We ran r2SCAN on r2SCAN+rVV10 geometries on one HCl molecule in GeS2 glass (remark: not checked against measurements; a learned potential made the glass; for the intact gas, which may also react with the glass) and found that its ΔE_sol (free gas → lowest-energy site, negative if exothermic, median over 5 cells) is -0.20 eV. We ran rev-vdW-DF2 on r2SCAN+rVV10 geometries on one He atom in Sc2O3 glass (remark: not checked against measurements; a learned potential made the glass) and found that its ΔE_sol (free gas → lowest-energy site, negative if exothermic, median over 5 cells) is 0.51 eV.